DFT results

Crystal	Space group	Case	Method	Remark	Heat of formation [eV/atom]
tetragonal Cd5SeTe4	I4/mmm, no. 139	-	PBE	-	-0.32
antiperovskite Mn3GaC	Pm-3m	-	PBE	-	-0.16
trigonal MgCdHgTe3	P3m1, no. 156	-	PET-MAD-S 1.6 (machine-learned potential)	-	-0.63
FeI2 (iron(II) iodide)	-	free-standing 2D crystal	PBEsol	-	-0.25
hexagonal MoRe3	P-6m2, no. 187	-	PBEsol	-	0.12
hexagonal PtSeTe	P-6m2, no. 187	-	rev-vdW-DF2	-	-0.04
rhombohedral Nb8C5	R-3m, no. 166	-	PBEsol	-	-0.61
cubic LaAgO3	Pm-3m, no. 221	-	LDA	doubtful: it includes the strain energy of another functional's geometry	-1.85